Simulation summary

| Formula | Symmetry | Case | Theory | Remark | Substitution energy [eV] |
|---|---|---|---|---|---|
| GaZr2Sb3 | P-4m2 | Sn incorporated on the Ga sublattice (Sn_{Ga}), 1 out of 4 | PET-MAD-S 1.6 (machine-learned potential) | - | 0.39 |
| SnPb3Se2Te2 | P1 | Bi incorporated on the Te sublattice (Bi_{Te}) (next to 4 Pb and 2 Sn), 1 out of 8 | LDA | doubtful: it includes the strain energy of another functional's geometry | 1.22 |
| SnSi5C6 | Pmm2 | Ga incorporated on the Sn sublattice (Ga_{Sn}), 1 out of 6 | HSE06 | doubtful: it includes the strain energy of another functional's geometry | -0.20 |
| Sc2ZnAl3 | R-3m | Hf substituting for Sc, 1 in 8 | BEEF-vdW | - | 0.21 |
| Ga3S4 | I4_1/amd | Cd incorporated on the Ga sublattice (Cd_{Ga}) (4-fold site), 1 out of 12 | PBEsol | - | -0.41 |
| Nb3Si2 | P4/mbm | Pt substituting for Si, 1 in 12 | r2SCAN | - | 0.05 |
| AlYLa2O6 | R-3 | Lu incorporated on the Y sublattice (Lu_{Y}), 1 out of 4 | PBEsol | - | -0.10 |
| Sr5PtAg2 | P-1 | Pd substituting for Pt, 1 in 4 | r2SCAN+rVV10 | - | 0.77 |
| VAl12 | Im-3 | Hg substituting for Al, 1 in 24 | r2SCAN+SOC | doubtful: it includes the strain energy of another functional's geometry | 0.61 |
| SnCoCu2Se4 | I-42m | Bi incorporated on the Sn sublattice (Bi_{Sn}), 1 out of 4 | N12 | - | 0.71 |
| InGaS2Se | Cm | As substituting for S (next to 1 Ga and 2 In), 1 in 12 | HSE06 | - | 1.80 |
| Zr3Sr2O8 | C2/m | Sc incorporated on the Zr sublattice (Sc_{Zr}) (site 2 of 2), 1 out of 6 | MACE-MPA-0 (machine-learned potential) | - | 1.17 |
| Al6Cu2AgNi | P3m1 | Au incorporated on the Ni sublattice (Au_{Ni}), 1 out of 4 | HSE06 | - | 1.19 |
| ZnAg2SiTe4 | I-42m | Ge incorporated on the Si sublattice (Ge_{Si}), 1 out of 5 | MACE-MPA-0 (machine-learned potential) | - | -0.02 |
| Hg2Cd2MgS5 | I-4m2 | Al incorporated on the Mg sublattice (Al_{Mg}), 1 out of 5 | PBEsol | - | 0.89 |
| zincblende GaN | F-43m | Cu incorporated on the Ga sublattice (Cu_{Ga}), 1 out of 16 | PBEsol | - | 4.18 |